Formula	Symmetry	Case	Theory	Remark	Result	experiment
ordered Cs₀.₅Rb₀.₅HCl₂	I422, tetragonal	-	vdW-DF-cx	-	volume 27.7 Å3/atom	-
(010) Na₂S₃U surface	C2/m, monoclinic	11.9 Å film	r2SCAN	-	EA 3.87 eV	-
C38-type manganese aluminum germanide	-	-	r2SCAN	-	elastic stiffness c13 59.19 GPa; elastic stiffness c33 268.2 GPa; elastic stiffness c44 68.89 GPa; highest spin magnetic moment among all atomic sites 2.583 Bohr magnetons; polycrystalline Poisson's ratio ν (Hill average) 0.229; polycrystalline longitudinal sound velocity 6.031 km s⁻¹	ordered moment 1.7 μB (Cu2Sb type, for Mn, M(I) site)
Ag2S	P212121	(001) surface, 10.6 Å film	r2SCAN	-	valence band maximum below the vacuum level 5.54 eV	-
(010) arsenopyrite-type AsFeTe surface	-	6.0 Å film	r2SCAN	-	E_surf 1.03 J/m2	-
AsNiPt₅	Pmmm, orthorhombic	P_As defect, 1 in 4	r2SCAN	-	cell spin magnetic moment 0.000 Bohr magnetons	-
Ba2AgIn7	P-4m2	neutral In vacancy (site 4 of 5), 30-atom cell, from the pure elements	r2SCAN+SOC	doubtful: it includes the strain energy of another functional's geometry	E_f 1.03 eV	-
ordered Rb₁.₅Na₀.₅WO₄	P3̄m1, trigonal	As_O defect (2-fold site), 1 in 16	r2SCAN+D3(BJ)-ATM	-	cell spin magnetic moment 1 Bohr magnetons; highest spin magnetic moment among all atomic sites 0.413 Bohr magnetons	-